Computed values

1. underdense amorphous InGaZnO$_{4}$ of density 5.53 g/cm³, Zn atom (neighbours O at 1.96, 1.97, 2.04 and 2.05 Å; nearest metal In at 3.13 Å; 5.34 Å from the defect) at an O vacancy holding one H (charge 0; as H on metal; the missing O was bonded to 2 In and 1 Ga; nearest metals In at 1.7 Å, In at 2.1 Å, Ga at 2.9 Å, Zn at 3.0 Å and Ga at 3.1 Å): HSE06 on r²SCAN geometries (remark: not checked against measurements; a learned potential made the glass; it may ionize in a larger cell; the isotropic part lacks core polarization; this form is never the stable one in HSE06) isotropic ⁶⁷Zn hyperfine coupling constant 14.8 MHz, ⁶⁷Zn hyperfine coupling A$_{xx}$ (smallest-magnitude principal value) 14.0 MHz, ⁶⁷Zn HFC tensor principal value of intermediate magnitude 14.2 MHz, largest-magnitude principal value of the ⁶⁷Zn hyperfine tensor 16.2 MHz